Simulation summary

Calculations on TiPtSi(010) surface (Pnma) (5.7-Å-thick slab) with r2SCAN yield a specific surface energy of 2.40 J/m^2. Calculations on CuBiS₂(010) surface (Pnma) (3.9-Å-thick slab) with PBEsol yield a specific surface energy of 0.29 J/m^2. Calculations on TiNbO₄(100) surface (Cmmm) (9.9-Å-thick slab) with SevenNet-0 (machine-learned potential) yield a specific surface energy of 0.94 J/m^2. Calculations on the (001) surface of MoPt2-type VPt2 (Immm) (4.2 Å film) with MEAM (force field) yield a specific surface energy of 2.92 J/m^2. Calculations on In₂GaP₃(100) surface (Imm2) (8.1-Å-thick slab) with SevenNet-0 (machine-learned potential) yield a specific surface energy of 0.55 J/m^2. Calculations on the (110) surface of zinc-blende GaP (F-43m) (9.7 Å film) with r2SCAN yield a specific surface energy of 0.92 J/m^2. Experimentally, it has a surface energy of 1.9 J/m² (zinc-blende, (110) face). Calculations on TiO₂(010) surface (Pnma) (7.5-Å-thick slab) with PBE+U yield a specific surface energy of 0.45 J/m^2. Measurements on TiO2 (rutile, P42/mnm) find a mean surface energy of 2.2 J/m² (calorimetry). With PBEsol, we obtain for NaCl(001) surface (5.6-Å-thick slab) a specific surface energy of 0.16 J/m^2. When it is measured, the surface energy is 0.3 J/m² ((001) face, extrapolated to 0 K, cleavage or contact angle). Calculations on NbAs₂(100) surface (C2/m) (12.3-Å-thick slab) with PBEsol (remark: doubtful: it includes the strain energy of another functional's geometry) yield a specific surface energy of 1.64 J/m^2. Calculations on In₂Ga₂As₃Sb(112̄0) surface (R3m) (10.6-Å-thick slab) with r2SCAN (remark: doubtful: it includes the strain energy of another functional's geometry) yield a specific surface energy of 0.55 J/m^2. Calculations on Sb₂Te₃(010) surface (Immm) (12.5-Å-thick slab) with PBEsol yield a specific surface energy of 0.23 J/m^2. Calculations on Ir(001) surface (11.6-Å-thick slab) with PBE yield a specific surface energy of 2.79 J/m^2. With SevenNet-l3i5+D3(BJ) (machine-learned potential), we obtain for InGaPAs(100) surface (Pmn2₁) (8.3-Å-thick slab) a specific surface energy of 0.81 J/m^2. Calculations on Cs₂GeCS(112̄0) surface (P6̄m2) (3.6-Å-thick slab) with MACE-MPA-0 (machine-learned potential) (remark: doubtful: the cells may differ in a second way, such as a distortion that only some of them made, so their differences needn't come from the stated change) yield a specific surface energy of -0.07 J/m^2. With PET-OMAD-S (machine-learned potential), we obtain for wurtzite HgSe(101̄0) surface (7.5-Å-thick slab) a specific surface energy of 0.15 J/m^2. With CHGNet 0.3.0 (machine-learned potential), we obtain for the (11-20) surface of CSi3 (P3m1) (11.8 Å film) a specific surface energy of 0.66 J/m^2. Calculations on Ba₂Te₃(110) surface (I4₁md) (9.4-Å-thick slab) with PET-OMAD-S (machine-learned potential) yield a specific surface energy of 0.35 J/m^2. Calculations on the (001) surface of CaC2 (I4/mmm) (12.7 Å film) with LDA (remark: doubtful: it includes the strain energy of another functional's geometry) yield a specific surface energy of 0.93 J/m^2. With r2SCAN, we obtain for L12 Fe₃Ga(111) surface (6.3-Å-thick slab) (remark: doubtful: it includes the strain energy of another functional's geometry) a specific surface energy of 2.00 J/m^2. With revPBE, we obtain for the (101) surface of Ta2Co (I4/mcm) (7.7 Å film) (remark: doubtful: it includes the strain energy of another functional's geometry) a specific surface energy of 2.91 J/m^2. Calculations on ordered InP₀.₅Sb₀.₅(112̄0) surface (P3m1) (8.7-Å-thick slab) with PET-OMat-S (machine-learned potential) yield a specific surface energy of 0.30 J/m^2. With PET-OMat-S (machine-learned potential), we obtain for the (100) surface of Zn3Ge (I4/mmm) (8.1 Å film) a specific surface energy of 0.43 J/m^2. With PBE, we obtain for the (100) surface of rutile MoO2 (P42/mnm) (4.7 Å film) a specific surface energy of 1.16 J/m^2. With LDA, we obtain for ordered Hf₀.₅Ti₀.₅Ge(010) surface (Amm2) (3.8-Å-thick slab) (remark: doubtful: it includes the strain energy of another functional's geometry) a specific surface energy of 2.11 J/m^2.